First-principles data

[RPBE//rev-vdW-DF2] surface reaction Si3H8_ad → SiH3SiH2SiH2_ad + H_ad on Si-precovered, Si-terminated C54-TiSi2(111) (8.8 Si_ad nm⁻²), 1.36 nm² cell: activation energy of the reverse reaction from the separately adsorbed products = 1.53 eV, saddle-point energy with respect to the gaseous reactant = 1.28 eV
[r2SCAN+rVV10//rev-vdW-DF2] decomposition of CHCC* to CH* + C2* on Si-terminated CoSi2(111) with an overlayer of 16.1 Si atoms nm⁻², 1.12 nm² cell (remark: the same calculation in rev-vdW-DF2 missed its lab check on clean surfaces' barriers; the barrier may be too high, as the path starts above the reactants' lowest state; the surface itself rearranges; the products may have a lower form, or attract): activation energy of the reverse reaction from the separately adsorbed products = 0.86 eV
[RPBE//rev-vdW-DF2] the reaction CH4* → CH3* + H* on Ru(0001) precovered with 5.9 I per nm², 1.02 nm² cell: activation energy of the reverse reaction from the separately adsorbed products = 0.47 eV, saddle-point energy with respect to the gaseous reactant = 1.36 eV, ΔΔE_TS (covered − clean, each vs. gas phase) = 0.28 eV
[optB88-vdW//rev-vdW-DF2] HCl(ads) → Cl(ads) + H(ads) on Mo(110) with 5.3 Cl atoms per nm² preadsorbed, 1.12 nm² cell (remark: the same calculation in rev-vdW-DF2 missed its lab check on clean surfaces' barriers; the layer rearranges into a higher form than its reference, and a lower one may exist; the saddle is mainly another motion than the bond's breaking): activation energy of the reverse reaction from the separately adsorbed products = 2.06 eV
[rev-vdW-DF2] surface reaction RhH(PF3)4_ads → RhH(PF3)3_ads + PF3_ads on Rh(111) with a P precoverage of 5.1 × 10¹⁴ atoms/cm², 1.57 nm² cell (remark: this method missed its lab check on clean surfaces' barriers; the surface itself rearranges): activation energy of the reverse reaction from the separately adsorbed products = 2.58 eV
[optB88-vdW//rev-vdW-DF2] the reaction NH3* → NH2* + H* on Ir(111) precovered with 3.1 acac per nm², 1.61 nm² cell, acac: acetylacetonate (remark: the same calculation in rev-vdW-DF2 missed its lab check on clean surfaces' barriers; the layer rearranges into a lower form than its reference; the layer has a lower arrangement that the search missed; the search may have missed a lower arrangement of the layer): activation energy of the reverse reaction from the separately adsorbed products = 0.56 eV
[optB88-vdW//rev-vdW-DF2] the reaction MoBr* → Mo* + Br* on Si-terminated tetragonal MoSi2(112) precovered with 12.1 O per nm², 1.24 nm² cell (remark: the same calculation in rev-vdW-DF2 missed its lab check on clean surfaces' barriers; the surface itself rearranges; the layer rearranges into a higher form than its reference, and a lower one may exist; an adsorbed atom has sunk below the surface; the layer has a lower arrangement that the search missed; may include a further rebuilding of the surface): activation energy of the reverse reaction from the separately adsorbed products = 0.44 eV
[rev-vdW-DF2] H loss from adsorbed C2H2 to give CHC* and H* on Al/Ni-terminated NiAl(110) with 12.8 atoms/nm² of predeposited Al, 0.94 nm² cell (remark: this method missed its lab check on clean surfaces' barriers; an adsorbed state may be short-lived; the barrier may be too high, as the path starts above the reactants' lowest state): activation energy of the reverse reaction from the separately adsorbed products = 0.69 eV
[RPBE//rev-vdW-DF2] reaction Sc(cyclo[CCHCHCHCH])* → Sc* + cyclo[CCHCHCHCH]* on Al/Sc-terminated Al3Sc(111) precovered with 13.8 Al per nm², 1.16 nm² cell (remark: DFT didn't follow the whole path): activation energy of the reverse reaction from the separately adsorbed products = 0.36 eV, ΔΔE_TS (covered − clean, each vs. gas phase) = 0.60 eV
[optB88-vdW//rev-vdW-DF2] SiHCl3* → SiCl3* + H* on O-precovered Co/Si-terminated CoSi(100) (7.7 O/nm²), 1.17 nm² cell (remark: the same calculation in rev-vdW-DF2 missed its lab check on clean surfaces' barriers; the surface itself rearranges; the layer rearranges into a lower form than its reference; an adsorbed state may be short-lived; the layer has a lower arrangement that the search missed; counts from the reactant's rearranged layer; the barrier may be too low, as DFT didn't follow the whole path): activation energy of the reverse reaction from the separately adsorbed products = 1.43 eV